Computed values

Compound; Space group; System; Theory; Remark; Result
Ba2PbTiO6; Fm-3m; -; PBEsol; -; "hole mass (harmonic mean over directions) 1.120 m_e; shear modulus (Hill average) 86.38 GPa; Young's modulus (Hill average) 216.6 GPa; elastic constant C11 265.2 GPa; elastic constant C12 87.42 GPa; elastic constant C44 84.73 GPa"
Ca1 I2 O2 Zr1; P4mm; external pressure of 2 GPa; PBE+D3(BJ); doubtful; hole mass (harmonic mean over directions) 0.690 m_e